Simulation summary

[rev-vdW-DF2] oxygen-assisted abstraction (CH3)3CNH2* + O* → CH3C(CH2)(CH3)NH2* + OH* on Ru(0001) precovered with 9.8 O per nm², slab cell with a surface area of 1.02 nm² (remark: this method missed its lab check on clean surfaces' barriers): E_act vs. separately adsorbed reactants = 1.71 eV, change in apparent activation energy relative to the clean surface, both measured from the gas phase = 0.95 eV
[r2SCAN+rVV10//rev-vdW-DF2] reaction Zr(CH3O)(MeCp)2(CH3)* + H* → Zr(MeCp)2(CH3)* + CH3OH* on Al-terminated D023-ZrAl3(110) (remark: the same calculation in rev-vdW-DF2 missed its lab check; the saddle is only one stage's, and another may be higher; the barrier may be too low, as DFT didn't follow the whole path; DFT didn't follow the whole path): E_act vs. separately adsorbed reactants = 2.24 eV
[rev-vdW-DF2] conversion of adsorbed CpRh(cod) plus adsorbed O into adsorbed CpRh(cyclo[CCH2CH2CHCHCH2CH2CH]) plus adsorbed OH on rhodium (100), cod: 1,5-cyclooctadiene (remark: this method missed its lab check): E_act vs. separately adsorbed reactants = 1.50 eV
[r2SCAN+rVV10//rev-vdW-DF2] reaction Ir(C2H4)2(acac)* + H* → Ir(C2H4)2* + Hacac* on Ir(211) precovered with 5.5 H per nm², 1.82 nm² cell, Hacac: acetylacetone (enol), acac: acetylacetonate (remark: the same calculation in rev-vdW-DF2 missed its lab check on clean surfaces' barriers; the barrier may be too low, as DFT didn't follow the whole path; DFT didn't follow the whole path): E_act vs. separately adsorbed reactants = 0.94 eV
[optB88-vdW//rev-vdW-DF2] reaction MoH* + H* → Mo* + H2* on Mo/Si-terminated tetragonal MoSi2(110) (remark: the same calculation in rev-vdW-DF2 missed its lab check): E_act vs. separately adsorbed reactants = 0.43 eV
[rev-vdW-DF2] reaction Al(CH3)* + H* → Al* + CH4* on Al/Cu-terminated θ-CuAl2(101) (remark: this method missed its lab check): E_act vs. separately adsorbed reactants = 1.63 eV